Computed values

| compound | space group | case | method | remark | result |
|---|---|---|---|---|---|
| the reaction Ru(PF3)5* → Ru(PF3)4* + PF3* on Ru(0001) precovered with 3.8 N per nm² | - | 1.59 nm² cell | r²SCAN+rVV10//rev-vdW-DF2 | this method puts whole depositions too far uphill; an adsorbed state may be short-lived | surface reaction energy ΔE, each adsorbate in its own cell -2.62 eV |
| monoclinic hafnium dioxide | P21/c, #14 | hafnium-site rhodium, total magnetic moment 1 μB for q = -2 and 0 μB for q = -3, metastable configuration at q = -3 | HISS | this method missed its lab check | E(2−/3−) - E_VBM 5.70 eV; E_CBM - E(2−/3−) 0.87 eV |
| α-cristobalite SiO2(101) with 4.9 Si-H per nm² | - | etch step (*O)3SiH + HF(g) → (*O)3SiF + H2(g) (HF replacing H), in-plane cell area of 1.63 nm² | HSE06-D3(BJ)//r²SCAN+rVV10 | - | lowest unoccupied orbital energy ε_LUMO of the slab relative to E_vac (post-step, any volatile product removed) -0.63 eV |
| TiCl4 + Si2H6 → Ti(SiH3)Cl3 + SiH3Cl (silylation, gas phase) | - | - | transition-state theory with Eckart tunneling on PBE0-D3(BJ)//ωB97X-D3(BJ) | not checked against measurements | common logarithm of the high-pressure limiting rate coefficient in cm³ molecule⁻¹ s⁻¹ at 100 °C -36.6; common logarithm of the high-pressure limiting rate coefficient in cm³ molecule⁻¹ s⁻¹ at 200 °C -31.8; common logarithm of the high-pressure limiting rate coefficient in cm³ molecule⁻¹ s⁻¹ at 300 °C -28.6; common logarithm of the high-pressure limiting rate coefficient in cm³ molecule⁻¹ s⁻¹ at 400 °C -26.4 |
| TiN(111) ending in a complete oxygen layer at the would-be nitrogen sites, with every third O atom bonded to H | - | reaction OH* + BuSH → SBu* + H2O (BuSH = butanethiol), supercell area of 0.93 nm² | rev-vdW-DF2//r²SCAN+rVV10 | not checked against measurements | reaction energy to the fully separated products, referenced to the separated reactants 0.30 eV |
| amorphous multicomponent oxide with In, Ga and Zn cations in a mole ratio of 1:3:6 | - | O atom (bonded to 1 Ga and 3 Zn; 3.30 Å from the defect) at an O vacancy holding two H (charge 0; as two H on metals; the missing O was bonded to 1 In, 1 Ga and 1 Zn; nearest metals Ga at 2.2 Å, Zn at 2.2 Å, In at 2.3 Å, Zn at 3.3 Å and Zn at 3.5 Å) | r2SCAN | not checked against measurements; a learned potential made the glass; with the core hole its sign may differ | initial-state O 1s core-level shift (CLS) from the mean O binding energy in the defect-free film 0.39 eV; O 1s binding energy shift in the initial-state approximation, relative to the same atom without the defect 0.02 eV |
| underdense amorphous InGaZnO4 of density 5.24 g/cm³ | - | O atom (bonded to 2 In and 2 Zn; 2.60 Å from the defect) at interstitial H (charge -1; as H on metal; nearest metals Ga at 1.6 Å, Zn at 2.4 Å, Zn at 2.4 Å, Zn at 2.8 Å and In at 3.0 Å) | LAK on r²SCAN geometries | such values missed their lab check; a learned potential made the glass; usually not the lowest form at this charge | electric quadrupole coupling constant C_Q of the O-17 nucleus 1.52 MHz |
| gas-phase reaction SiH2(CH3)2 → SiHCH3 + CH4 | - | - | RPBE//PBE0-D3(BJ) | not checked against measurements | 298 K enthalpy of reaction 198.1 kJ/mol |
| MgO | Fm-3m | interstitial Pd | DD-RSH-CAM | a lower state may be missing; this method missed its lab check on levels | zero-phonon line energy E_ZPL for capture of a hole by the defect with charge 0 4.55 eV; dFC (hole capture, initial charge state 0) 1.32 eV; mean phonon energy ħω for hole capture at q = 0 69 meV; lower bound on the HR factor for hole capture at charge 0 19.1; classical NMP hole-capture barrier (initial charge state 0) 1.98 eV; free-to-bound emission peak (radiative hole capture, initial q = 0) 3.23 eV |
| thermal-mode ALD Mo on Mo(110) (precursor: MoO2F2, co-reactant: CH3CH(CH3)OH) | - | doses: 10 Pa for 2 s then 100 Pa for 10 s, with 5 s purges | a mean-field microkinetic model on optB88-vdW//rev-vdW-DF2 (worse than guessing on published processes) | this model missed its lab check; saturation is unsure, as dense layers rebuild the surface; no growth of Mo; that may be false, as this functional puts deposition too far uphill | net per-cycle Mo growth at 100 °C 0.00 atoms/nm²; net per-cycle Mo growth at 200 °C 0.00 atoms/nm² |
| cubic gold (Au) | Fm-3m, #225 | (001)[100] shear loading, all other σij = 0 | r2SCAN | not checked against measurements; so low a stress is rough, and there may be a later peak | engineering shear strain at peak shear stress 5.9 % |
| SiO2/Si3N4 | - | O atom (bonded to 2 Si at 1.65 to 1.67 Å with an angle of 140°; 2.4 Å from the defect's centre; 2.7 Å into the amorphous SiO2 from the interface) at an O vacancy (charge 0; 4.0 Å into the amorphous SiO2 from the interface) in a stack | PBEsol ΔSCF on HSE06 geometries | atoms' shifts narrowly missed their lab check; one small model of the interface | O 1s chemical shift from the average binding energy in the bulk-like region of the amorphous SiO2 in the absence of the defect -0.25 eV; O 1s initial-state shift with respect to the average binding energy in the interior of the amorphous SiO2 without the defect 0.28 eV; ΔBE(O 1s), final-state component, w.r.t. avg. BE inside defect-free a-SiO2 -0.53 eV |
| amorphous form of AlF3 | - | reaction Al* + F* + C2H6(g) → Al(C2H5)* + HF(g) at a top Al atom (originally bonded to 5 F), cell area 1.39 nm² | RPBE//r²SCAN+rVV10 | not checked against measurements; one site of one small amorphous model | reaction energy ΔE for taking up the ligand 1.96 eV |
| a-Al2O3 (7.2 OH/nm²) | - | 1-octanethiol adsorbed, supercell area of 2.22 nm² | rev-vdW-DF2//r²SCAN+rVV10 | not checked against measurements; one patch of a glass that a learned potential made; the slab has a lower form | adsorption energy for molecular (undissociated) adsorption, negative if favourable -1.17 eV |
| Al* + RuCl4* → AlCl* + RuCl3* on Al-terminated RuAl(100) | - | - | RPBE//rev-vdW-DF2 | this method puts whole depositions too far uphill; a bond is so stretched that an adsorbate may be little more than its pieces | surface reaction energy ΔE, each adsorbate in its own cell -0.24 eV |
| bare Cu2O(111) | - | ordered monolayer of the alcohol C10H5F17O (R-OH → RO* + H*, R = 1H,1H,2H,2H-perfluorodecyl, H* on a surface anion) | optB88-vdW on rev-vdW-DF2 geometries | this kind of calculation missed its lab check; a non-stoichiometric surface may be more stable; at one density or more, protons moved, so the layer isn't quite the equation's product; at one density or more, includes a rearrangement of the surface; at one density or more, the reference surface relaxed to a lower form | grafting density giving the lowest per-molecule energy (of 1.61, 2.15 and 3.23) 3.23 molecules/nm² |